Computed values

Task: estimate the DFT-PBEsol result for FePdCu$_{2}$ (space group P4mm) (uniaxially strained by -2% along [100]).
Answer: average volume per atom 12.2 Å³/atom

Q: What does DFT (r2SCAN) give for ZrAuLi (space group I4mm) (remark: without LO-TO splitting)?
A: The highest Γ-point phonon frequency is 417 cm^-1.

Q: What does DFT-PBEsol give for GeSi$_{5}$ (space group Imm2)?
A: The average volume per atom is 20.4 Å³/atom.

Task: estimate the BEEF-vdW result for Zr$_{6}$ScGa$_{2}$N$_{3}$ (space group C2/m).
Answer: E$_{form}$ -0.96 eV atom⁻¹